Calculated properties

r2SCAN+rVV10 gives Hf(OEt)4 adsorbed on amorphous SiO2 with 4.1 OH per nm² (molecularly adsorbed at 0.34 per nm²) (remark: one small patch, and a learned potential made the glass; the surface is metastable, as it has a lower form; at best metastable, as a reacted form is lower in r2SCAN+rVV10) an E_def(surface) of 0.41 eV, an adsorbate distortion energy of 0.43 eV, an interaction term of the adsorption energy, with adsorbate and surface in their deformed geometries of -2.36 eV and a nonlocal dispersion contribution to the adsorption energy of -0.55 eV. r2SCAN+rVV10 predicts that GeCl₄ adsorbed on the clean, buckled-dimer Si(100)-p(2×2) surface (molecularly adsorbed at 0.85 per nm²) (remark: at best metastable, as a reacted form is lower in r2SCAN+rVV10) has an E_def(surface) of 0.01 eV, an adsorbate distortion energy of 0.01 eV, an interaction term of the adsorption energy, with adsorbate and surface in their deformed geometries of -0.48 eV, a nonlocal dispersion contribution to the adsorption energy of -0.31 eV, a ΔZPVE upon adsorption of 0.01 eV and a highest-frequency harmonic mode of the adsorbate of 452 cm⁻¹.